## orthorhombic Hf3NbCN2 (No. 44), (010) facet, 4.5 Å slab
hybrid DFT (HSE06) results
remark: doubtful: it includes the strain energy of another functional's geometry
surface formation energy: 1.6 J/m2

## HfTi3Bi2P2 (P3m1), (11-20) surface, 7.3 Å film
BEEF-vdW results
near-Fermi-level density of states (DOS, window half-width ≈ 0.2 eV): 0.713 states/eV per atom